First-principles data

rev-vdW-DF2 run on inward F transport at the C54-TiSi2(131) surface terminated by both Si and Ti, axes a < b < c, the most weakly bound atom of an adsorbed layer of 5.4 F atoms/nm² (4 per cell), with the others left on the surface, from its most stable site on the surface to that up to 2.15 Å deep (remark: not checked against measurements; the saddle leads to a state with a displaced host atom) finished: ZPE-uncorrected overall barrier = 2.49 eV, zero-point energy correction to the barrier = -0.01 eV, ν0(300 °C) = 2.9e+12 s⁻¹